Simulation summary

Calculations on gaseous CH3CF=CH2 (name: 2-fluoropropene) with G0W0@ωB97X-D3(BJ)//ωB97X-D3(BJ) yield an ionisation energy of occupied level 1, counted from the highest, degenerate levels grouped of 10.0 eV, an ionisation energy of occupied level 2, counted from the highest, degenerate levels grouped of 13.4 eV, an ionisation energy of occupied level 3, counted from the highest, degenerate levels grouped of 14.2 eV, an ionisation energy of occupied level 4, counted from the highest, degenerate levels grouped of 14.7 eV, an ionisation energy of occupied level 5, counted from the highest, degenerate levels grouped of 14.9 eV and an ionisation energy of occupied level 6, counted from the highest, degenerate levels grouped of 16.5 eV. With G0W0@ωB97X-D3(BJ)//ωB97X-D3(BJ), we obtain for gaseous MgCl (name: magnesium monochloride) (remark: not checked against measurements) an ionisation energy of occupied level 1, counted from the highest, degenerate levels grouped of 8.0 eV, an ionisation energy of occupied level 2, counted from the highest, degenerate levels grouped of 11.1 eV, an ionisation energy of occupied level 3, counted from the highest, degenerate levels grouped of 12.0 eV, an ionisation energy of occupied level 4, counted from the highest, degenerate levels grouped of 12.4 eV and an ionisation energy of occupied level 5, counted from the highest, degenerate levels grouped of 23.6 eV. With G0W0@ωB97X-D3(BJ)//ωB97X-D3(BJ), we obtain for gaseous Ta(NEt)I3 (name: (ethylimido)triiodotantalum) (remark: not checked against measurements) an ionisation energy of occupied level 1, counted from the highest, degenerate levels grouped of 9.3 eV, an ionisation energy of occupied level 2, counted from the highest, degenerate levels grouped of 9.6 eV, an ionisation energy of occupied level 3, counted from the highest, degenerate levels grouped of 10.4 eV, an ionisation energy of occupied level 4, counted from the highest, degenerate levels grouped of 10.5 eV, an ionisation energy of occupied level 5, counted from the highest, degenerate levels grouped of 11.0 eV and an ionisation energy of occupied level 6, counted from the highest, degenerate levels grouped of 11.3 eV. Calculations on gaseous Ni(PF3)3 (name: tris(trifluorophosphine)nickel) with G0W0@ωB97X-D3(BJ)//ωB97X-D3(BJ) (remark: not checked against measurements) yield an ionisation energy of occupied level 1, counted from the highest, degenerate levels grouped of 8.7 eV, an ionisation energy of occupied level 2, counted from the highest, degenerate levels grouped of 8.9 eV, an ionisation energy of occupied level 3, counted from the highest, degenerate levels grouped of 9.1 eV, an ionisation energy of occupied level 4, counted from the highest, degenerate levels grouped of 12.9 eV, an ionisation energy of occupied level 5, counted from the highest, degenerate levels grouped of 14.5 eV and an ionisation energy of occupied level 6, counted from the highest, degenerate levels grouped of 16.0 eV. Calculations on gaseous GaH3(NCMe) (name: (acetonitrile)trihydridogallium) with G0W0@ωB97X-D3(BJ)//ωB97X-D3(BJ) yield an ionisation energy of occupied level 1, counted from the highest, degenerate levels grouped of 9.9 eV. Calculations on gaseous GaFCl (name: chlorofluorogallium) with G0W0@ωB97X-D3(BJ)//ωB97X-D3(BJ) (remark: not checked against measurements) yield an ionisation energy of occupied level 1, counted from the highest, degenerate levels grouped of 9.8 eV, an ionisation energy of occupied level 2, counted from the highest, degenerate levels grouped of 12.3 eV, an ionisation energy of occupied level 3, counted from the highest, degenerate levels grouped of 13.6 eV, an ionisation energy of occupied level 4, counted from the highest, degenerate levels grouped of 14.3 eV, an ionisation energy of occupied level 5, counted from the highest, degenerate levels grouped of 14.5 eV and an ionisation energy of occupied level 6, counted from the highest, degenerate levels grouped of 14.7 eV. With G0W0@ωB97X-D3(BJ)//ωB97X-D3(BJ), we obtain for gaseous SiMe2(NHtBu) (name: (tert-butylamido)dimethylsilicon) (remark: not checked against measurements) an ionisation energy of occupied level 1, counted from the highest, degenerate levels grouped of 6.9 eV, an ionisation energy of occupied level 2, counted from the highest, degenerate levels grouped of 9.0 eV, an ionisation energy of occupied level 3, counted from the highest, degenerate levels grouped of 9.7 eV, an ionisation energy of occupied level 4, counted from the highest, degenerate levels grouped of 10.8 eV, an ionisation energy of occupied level 5, counted from the highest, degenerate levels grouped of 11.0 eV and an ionisation energy of occupied level 6, counted from the highest, degenerate levels grouped of 11.4 eV. With G0W0@ωB97X-D3(BJ)//ωB97X-D3(BJ), we obtain for gaseous LaH(NMe2)2 (name: bis(dimethylamido)hydridolanthanum) (remark: not checked against measurements) an ionisation energy of occupied level 1, counted from the highest, degenerate levels grouped of 7.7 eV, an ionisation energy of occupied level 2, counted from the highest, degenerate levels grouped of 8.1 eV, an ionisation energy of occupied level 3, counted from the highest, degenerate levels grouped of 8.2 eV, an ionisation energy of occupied level 4, counted from the highest, degenerate levels grouped of 10.1 eV, an ionisation energy of occupied level 5, counted from the highest, degenerate levels grouped of 12.8 eV and an ionisation energy of occupied level 6, counted from the highest, degenerate levels grouped of 13.6 eV. Calculations on gaseous Ge(OEt)2 (name: diethoxogermanium) with G0W0@ωB97X-D3(BJ)//ωB97X-D3(BJ) yield an ionisation energy of occupied level 1, counted from the highest, degenerate levels grouped of 9.7 eV, an ionisation energy of occupied level 2, counted from the highest, degenerate levels grouped of 10.2 eV, an ionisation energy of occupied level 3, counted from the highest, degenerate levels grouped of 10.9 eV, an ionisation energy of occupied level 4, counted from the highest, degenerate levels grouped of 12.2 eV, an ionisation energy of occupied level 5, counted from the highest, degenerate levels grouped of 13.2 eV and an ionisation energy of occupied level 6, counted from the highest, degenerate levels grouped of 13.5 eV.